[ωB97M-V/SMD//B3LYP-D4] first transition state in the aqueous cleavage of the Si-N bond of Si(NH2)3-N(CH3)2 (a cluster model of SiCN) by acid hydrolysis with H3O⁺, 3 further explicit waters, etchant at 1 mol/L, associative path; at this point: Si-O forms: WBI of the Si–N bond to the leaving group = 0.51, charge of the central Si in Knizia's intrinsic atomic orbital scheme = 1.72 e, charge of the departing N atom in the intrinsic atomic orbital basis = -0.47 e, Si-O Wiberg bond order (forming bond) = 0.17
[ωB97M-V/SMD//B3LYP-D4] the first transition state in the aqueous cleavage of the Si-N bond of Si(NHSiH3)2(OH)-NHSiH3 (a cluster model of silicon nitride) by F⁻, 3 further explicit waters, etchant at 1 mol/L, associative path; at this point: Si-F forms: WBI of the Si–N bond to the leaving group = 0.72, charge of the central Si in Knizia's intrinsic atomic orbital scheme = 1.76 e, charge of the departing N atom in the intrinsic atomic orbital basis = -1.17 e, Si-F Wiberg bond order (forming bond) = 0.20
[ωB97M-V/SMD//B3LYP-D4] the fourth intermediate in the aqueous cleavage of the Si-N bond of Si(NH2)3-N(SiH3)2 (a cluster model of silicon nitride) by HF, 3 further explicit waters, etchant at 1 mol/L, associative path; at this point: adduct: WBI of the Si–N bond to the leaving group = 0.35, charge of the central Si in Knizia's intrinsic atomic orbital scheme = 1.75 e, charge of the departing N atom in the intrinsic atomic orbital basis = -1.08 e
[ωB97M-V/SMD//B3LYP-D4] the first intermediate in the aqueous cleavage of the Si-N bond of SiF3-NH2 (a cluster model of silicon nitride) by water, 3 further explicit waters, in pure water, associative path; at this point: adduct: WBI of the Si–N bond to the leaving group = 0.79, charge of the central Si in Knizia's intrinsic atomic orbital scheme = 1.99 e, charge of the departing N atom in the intrinsic atomic orbital basis = -1.03 e, Si-O WBO (newly formed bond) = 0.42